DFT results

When C occupying one Si site near the interface between (11-20)-oriented 4H-SiC and its SiO2 overlayer (site in the amorphous SiO2 film, 0.6 Å off interface 2, bonds to 1 carbon and 3 oxygen) is calculated with HSE06 (remark: one site in one model; a metastable level; this method missed its lab check), the +2/+1 trap level above the valence band edge of 4H-SiC is 0.56 eV, the thermodynamic charge-transition level ε(+2/+1) below the conduction-band minimum of 4H-SiC is 2.57 eV, the Fermi level above the amorphous SiO2 VBM at which charge states +2 and +1 have equal formation energy is 2.68 eV, the energy from the +2/+1 transition level up to the amorphous SiO2 CBM is 4.79 eV, the +1/0 trap level above the valence band edge of 4H-SiC is 0.24 eV and the thermodynamic charge-transition level ε(+1/0) below the conduction-band minimum of 4H-SiC is 2.90 eV.